Simulation summary

[r2SCAN] TbBi2O4Cl (P4/mmm), at 300 kelvin: lattice thermal conductivity (a) = 9.6 W/(m K), lattice thermal conductivity (b) = 9.6 W/(m K), lattice thermal conductivity (c) = 1.2 W/(m K)
[r2SCAN] Ta9NbO25 (I-4): highest polar longitudinal frequency = 1012 cm-1